Simulation summary

PET-OMAD-S (machine-learned potential) predicts that Sn4S6TeSe [Cm] (remark: doubtful: it includes the strain energy of another functional's geometry) has a mixing energy relative to Sn2S3Se and Sn2S3Te in the C2/m structure of 0.736 meV/atom.